Calculated properties

## 4H-silicon carbide, La-on-C substitution (La_C), 4H polytype, hexagonal (h) C site, charge +2, 1 unpaired electron, La relaxed off the site
DFT (PBEsol) results
remark: from a small supercell, whose images affect the defect strongly; sensitive to a small gap between the defect's levels
La–Si stretching force constant for the 4th nearest Si among the neighbors of La and of its initial site: 9.9 eV/Å²
La–C stretching force constant for the 4th nearest C among the neighbors of La and of its initial site: 1.2 eV/Å²